Simulation summary

Q: What does PBEsol give for t-ZrO2 (P42/nmc) with 12.5% Al on cation sites and compensating O vacancies on 3.12% of O sites, the dopants filling successive adjacent cation planes perpendicular to the a axis of the polar phase (stress-free, Zr28Al4O62 cell) (remark: the same calculation in r2SCAN+rVV10 missed its lab check; the polar phase is strongly distorted)?
A: The energy relative to the polar o-phase (Pca2_1) is -11.3 meV per formula unit.

Q: What does LDA give for the non-polar Pbcn phase of HfO2 with 6.25% of the cations replaced by Ba and 12.5% by Nb (stress-free, one quasi-random Hf26Nb4Ba2O64 cell) (remark: not checked against measurements)?
A: The energy relative to the polar o-phase (Pca2_1) is 39.2 meV per formula unit.

Q: What does r2SCAN+rVV10 give for tetragonal (P42/nmc) HfO2 with La on 3.12% of the cation sites and H on 1.56% of the anion sites (stress-free, one quasi-random Hf31LaO63H cell) (remark: this method missed its lab check)?
A: The energy relative to the polar o-phase (Pca2_1) is 83.2 meV per formula unit.

Q: What does PBEsol give for m-phase Hf0.25Zr0.75O2 (P21/c) with a silicon content of 6.25% of all cations (stress-free, one quasi-random Zr23Hf7Si2O64 cell) (remark: not checked against measurements; a more distorted form of the stress-free polar phase is lower)?
A: The energy relative to the polar o-phase (Pca2_1) is -43.9 meV per formula unit.

Task: estimate the r2SCAN+rVV10 result for Sc/W co-doped tetragonal HfO2 (P42/nmc) with 12.5% Sc and 6.25% W on the cation sites (stress-free, one quasi-random Hf26Sc4W2O64 cell) (remark: this method missed its lab check; the tetragonal cell is distorted, and is tetragonal only on average).
Answer: energy relative to the polar o-phase (Pca2_1) 29.6 meV per formula unit

Q: What does r2SCAN give for Hf0.5Zr0.5O2 + 6.25 at.% Tm (cation basis), orthorhombic Pbca, antipolar, with 1.56% of O sites empty to balance the dopant charge (stress-free, one quasi-random Hf15Zr15Tm2O63 cell) (remark: not checked against measurements)?
A: The energy relative to the polar o-phase (Pca2_1) is -9.8 meV per formula unit.

Q: What does r2SCAN+rVV10 give for the non-polar Pbcn phase of HfO2 with 12.5% of the cations replaced by Sc and 6.25% by Mo (stress-free, one quasi-random Hf26Sc4Mo2O64 cell) (remark: not checked against measurements)?
A: The energy relative to the polar o-phase (Pca2_1) is 36.4 meV per formula unit.

Q: What does LDA give for monoclinic (P21/c) HfO2 with Mg on 3.12% of the cation sites, compensating vacancies on 1.56% of the O sites and uncompensated vacancies on 1.56% of the O sites (stress-free, one quasi-random Hf31MgO62 cell) (remark: not checked against measurements)?
A: The energy relative to the polar o-phase (Pca2_1) is -42.0 meV per formula unit.

Q: What does HSE06 on r2SCAN+rVV10 geometries give for P42/nmc-phase ZrO2 with 12.5% Y and 6.25% Ge cation substitution, compensated by vacancies on 3.12% of the O sites (stress-free, one quasi-random Zr26Y4Ge2O62 cell) (remark: the same calculation in r2SCAN+rVV10 missed its lab check; the polar phase is strongly distorted)?
A: The energy relative to the polar o-phase (Pca2_1) is -44.1 meV per formula unit.